Simulation summary

Q: What does transition-state theory on rev-vdW-DF2//r²SCAN+rVV10 give for the reaction [C2H3O2]* + Ru(EtCp)2 → EtCp* + [C2H3O2]Ru(EtCp) (Ru(EtCp)2 = bis(ethylcyclopentadienyl)ruthenium) at a full inhibitor layer of acetic acid (bound by AcOH + NH2* → C2H3O2* + NH3; 4.3 per nm²) on a-Si3N4 with 4.3 NH2/nm² and 4.3 NH/nm² (A = 1.16 nm², P = 10 Pa) (remark: not checked against measurements; from a constrained structure, not a true saddle; its edge-sharing tetrahedra may be unusually reactive; one patch of a glass that a learned potential made; the slab has a lower form; with estimated vibrations)?
A: The log10(k/s⁻¹) from the adsorbed state at 250 °C is -43.3.

Task: estimate the transition-state theory on optB88-vdW//r²SCAN+rVV10 result for the reaction O-H* + Hf(OtBu)4 → O-Hf(OtBu)3* + tBuOH (Hf(OtBu)4 = tetrakis(tert-butoxo)hafnium) at a full inhibitor layer of butylphosphonic acid (bound by BuPO3H2 + OH* → PC4H10O3* + H2O; 3.4 per nm²), less one molecule per cell, on amorphous SiO2 with 4.1 OH per nm² (1.45 nm² cell, gas at 10 Pa) (remark: not checked against measurements; from a constrained structure, not a true saddle; one patch of a glass that a learned potential made; the slab has a lower form; with estimated vibrations).
Answer: log10(k/s⁻¹) from the adsorbed state at 250 °C -6.1

Q: What does transition-state theory on ωB97M-V//r²SCAN+rVV10 give for the reaction O-H* + HfCp(NMe2)3 → O-Hf(C5H5)(NMe2)2* + HNMe2 (HfCp(NMe2)3 = (cyclopentadienyl)tris(dimethylamido)hafnium) at a full inhibitor layer of butyltrihydroxysilane (bound by Si(nBu)(OH)3 + OH* → SiC4H11O3* + H2O; 4.2 per nm²), less one molecule per cell, on amorphous HfO2 with 6.7 OH per nm² (1.19 nm² cell, gas at 10 Pa) (remark: not checked against measurements; a lower path may exist; from a constrained structure, not a true saddle; one patch of a glass that a learned potential made; the reference layer relaxed to a lower form; with estimated vibrations)?
A: The log10(k/s⁻¹) from the adsorbed state at 250 °C is -32.9.

Q: What does transition-state theory on optB88-vdW//r²SCAN+rVV10 give for the reaction Si2H6 → SiH3* + SiH3* on buckled-dimer p(2×2) phase of the clean (100) face of silicon (A = 1.18 nm², P = 10 Pa) (remark: r2SCAN+rVV10 missed its lab check on sticking probabilities; a lower path may exist; an approximate top, which may be no true saddle)?
A: The log10(k/s⁻¹) from the adsorbed state at 250 °C is 5.8.

Q: What does transition-state theory on rev-vdW-DF2//r²SCAN+rVV10 give for the reaction O-H* + Ru(EtCp)(NC4H4) → O-Ru(NC4H4)* + EtCpH (Ru(EtCp)(NC4H4) = (ethylcyclopentadienyl)(pyrrolyl)ruthenium) on amorphous Al2O3 surface bearing 7.2 OH groups per nm² (A = 1.11 nm², P = 10 Pa) (remark: this method missed its lab check on sticking probabilities; a lower path may exist; one patch of a glass that a learned potential made; the slab has a lower form; with estimated vibrations)?
A: The log10(k/s⁻¹) from the adsorbed state at 250 °C is -11.2.

Task: estimate the transition-state theory on rev-vdW-DF2//r²SCAN+rVV10 result for the reaction SiMe3(NMe2) → SiMe3* + NMe2* (SiMe3(NMe2) = (dimethylamino)trimethylsilane) on clean (111) face of CoSi2 exposing a Si-Co-Si triple layer (A = 1.10 nm², P = 10 Pa) (remark: this method missed its lab check on sticking probabilities; with estimated vibrations).
Answer: log10(k/s⁻¹) from the adsorbed state at 250 °C 3.5

Q: What does transition-state theory on ωB97M-V//r²SCAN+rVV10 give for the reaction MoO2Cl2 → MoO2Cl* + Cl* on amorphous WO3 with an OH density of 4.1 nm⁻², as a model of native W oxide (A = 1.46 nm², P = 10 Pa) (remark: r2SCAN+rVV10 missed its lab check on sticking probabilities; one patch of a glass that a learned potential made; the saddle may be that of another motion; with estimated vibrations)?
A: The log10(k/s⁻¹) from the adsorbed state at 250 °C is 8.2.

Task: estimate the transition-state theory on rev-vdW-DF2//r²SCAN+rVV10 result for the reaction Mo(cht)(CO)3 → Mo(cht)(CO)2* + CO* (Mo(cht)(CO)3 = tricarbonyl(cycloheptatriene)molybdenum) on clean platinum (111) surface (A = 1.07 nm², P = 10 Pa) (remark: this method missed its lab check on sticking probabilities; a lower, reacted state exists; crowded by its periodic images; its electronic state is in doubt; the adsorbed molecule has a nearly broken bond).
Answer: log10(k/s⁻¹) from the adsorbed state at 250 °C 7.9

Q: What does transition-state theory on rev-vdW-DF2//r²SCAN+rVV10 give for the reaction Ru(chd)(CO)3 → Ru(chd)(CO)3* (between the inhibitors; Ru(chd)(CO)3 = tricarbonyl(1,3-cyclohexadiene)ruthenium) at a full inhibitor layer of bis(dimethylamino)dimethylsilane (bound by SiMe2(NMe2)2 → SiC6H17N2* + ½ H2; 1.9 per nm²) on clean ruthenium (0001) surface (A = 1.57 nm², P = 10 Pa) (remark: not checked against measurements; from a constrained structure, not a true saddle; the inhibitors move aside, over an unknown barrier; the top may be a constrained point on the way into the layer; with estimated vibrations)?
A: The log10(k/s⁻¹) from the adsorbed state at 250 °C is 1.3.

Q: What does transition-state theory on rev-vdW-DF2//r²SCAN+rVV10 give for the reaction MoO2Cl2 → MoO2Cl* + Cl* at a full inhibitor layer of methanethiol (bound by MeSH → CH3S* + ½ H2; 7.8 per nm²), less one molecule per cell, on bare Mo(110) (1.54 nm² cell, gas at 10 Pa) (remark: not checked against measurements; with estimated vibrations)?
A: The log10(k/s⁻¹) from the adsorbed state at 400 °C is -1.0.

Task: estimate the transition-state theory on optB88-vdW//r²SCAN+rVV10 result for the reaction [C2H3O2]* + HfCp(NMe2)3 → NMe2* + [C2H3O2]Hf(C5H5)(NMe2)2* (HfCp(NMe2)3 = (cyclopentadienyl)tris(dimethylamido)hafnium) at a full inhibitor layer of acetic acid (bound by AcOH → C2H3O2* + ½ H2; 7.4 per nm²) on clean tungsten (110) surface (A = 1.48 nm², P = 10 Pa) (remark: not checked against measurements; from a constrained structure, not a true saddle; with estimated vibrations).
Answer: log10(k/s⁻¹) from the adsorbed state at 250 °C -70.0

Q: What does transition-state theory on optB88-vdW//r²SCAN+rVV10 give for the reaction Ru(tmm)(CO)3 → RuC7H6O3* (in which the surface's Si-N bond parts; Ru(tmm)(CO)3 = tricarbonyl(trimethylenemethane)ruthenium) on a-Si2N2O surface with 1.7 NH2 nm⁻², 3.4 OH nm⁻² and 3.4 NH nm⁻² (A = 1.18 nm², P = 10 Pa) (remark: r2SCAN+rVV10 missed its lab check on sticking probabilities; its edge-sharing tetrahedra may be unusually reactive; one patch of a glass that a learned potential made; the slab has a lower form; with estimated vibrations)?
A: The log10(k/s⁻¹) from the adsorbed state at 250 °C is -7.8.